r2SCAN predicts that a bismuth atom occupying a tin lattice site (BiSn) (site 2 of 2) in Sn4MgSe5 (#12) (sublattice concentration 1/12) has a N(E) within ~0.4 eV of EF of 0.177 states/eV per atom.

HSE06 gives a (110)-oriented surface of Sc5GeS4 (#87) (11.7 Å thin film) a N(E) within ~0.2 eV of EF of 0.412 states/eV per atom.

HSE06 predicts that the (100) surface of SrCuPtGe2 (I-4m2) (8.6 Å film) has a calculated VBM–CBM gap of 0.00 eV.

r2SCAN+SOC gives a (110)-oriented surface of Sn5AuP4 (#139) (11.1 Å thin film) (remark: doubtful: it includes the strain energy of another functional's geometry) a surface energy of 0.44 J m-2.

PBEsol gives a (11-20)-oriented surface of Tl2YNaCl6 (#148) (11.3 Å thin film) an electron affinity (EA) of 3.18 eV.

LDA predicts that a neutral selenium-site vacancy (VSe) (site 1 of 4) in Ga3In5Te4Se4 (#8) (48 atoms per supercell, pure elements as reference) (remark: doubtful: it includes the strain energy of another functional's geometry) has a formation enthalpy of 2.33 eV.

HSE06 predicts that a (10-10)-oriented surface of Cu2Sb3 (#167) (8.1 Å thin film) (remark: doubtful: the cells may differ in a second way, such as a distortion that only some of them made, so their differences needn't come from the stated change) has a work function Φ of 4.56 eV.

PET-OMat-S (machine-learned potential) predicts that CoFe3Mn2Sc2C2 (#69) has a formation energy per atom of -0.21 eV atom⁻¹.

PBEsol predicts that AgNi2Sb4 (#12) has a volume per atom of 21.0 Å³ per atom.

PBEsol predicts that CuZnS2 (#115) has a crystallographic density Dx of 4.447 g/cm3, an avg. NN distance rNN of 2.257 Å, an average distance from Zn to its 4 nearest neighbors of 2.300 Å and an average distance from Cu to its 4 nearest neighbors of 2.243 Å.

r2SCAN gives an aluminum atom occupying an indium lattice site (AlIn) in zincblende InSb (sublattice concentration 1/16) a unit cell dimension a of 6.529 Å, a mean dopant–neighbour distance over the 4 closest atoms of 2.700 Å and a change in average atomic volume of -1.315 %.

optB88-vdW predicts that a (11-20)-oriented surface of AuCsF6 (#148) (11.9 Å thin film) has an electron affinity (EA) of 6.72 eV.